When KLiCu₂Se₂ [C2/m] is calculated with HISS, the volume is 20.0 Å³ per atom.
When AgCd₂InS₄ [I4̄2m] (at 1.5 GPa) is calculated with DFT (PBEsol), the volume is 23.7 Å³ per atom.